The initial uptake of dichlorobis(cyclopentadienyl)hafnium after the inhibitor butanethiol (100 Pa; a layer with a one-molecule gap in each cell wherever it stays) on bare Cu(111) versus amorphous SiO2 with 4.1 OH per nm² (precursor at 10 Pa) was studied in transition-state theory on optB88-vdW//r2SCAN+rVV10 (no better than guessing on published processes) (remark: r2SCAN+rVV10 missed its lab check on sticking probabilities; first steps on ideal surfaces, not a film's selectivity; one patch of a glass that a learned potential made; the limits are for a further step that takes 1 s or no time; the reference surface relaxed to a lower form; the slab has a lower form; this approach missed its lab check on selectivity; uptake on Cu(111) is rough; uptake on SiO2 may be too low), where its lower bound on the base-10 logarithm of the uptake rate on Cu(111) relative to SiO2 at 150 °C equals -26.7, its lower bound on the base-10 logarithm of the uptake rate on Cu(111) relative to SiO2 at 250 °C equals -22.7, its upper bound on log10 of the uptake-rate ratio, Cu(111) to SiO2, at 150 °C equals -22.1 and its upper bound on log10 of the uptake-rate ratio, Cu(111) to SiO2, at 250 °C equals -17.5.